First-principles data

- tetragonal TiBaO$_{2}$S (space group P4/mmm, tetragonal), P = 7.5 GPa: PBEsol+U average volume per atom 15.3 Å3/atom
- trigonal ordered In$_{0.5}$Ga$_{0.5}$S$_{0.25}$Se$_{0.75}$ (space group P3m1, trigonal): PBE+D4 m$_{h}$* (harmonic average over directions) 0.190 m₀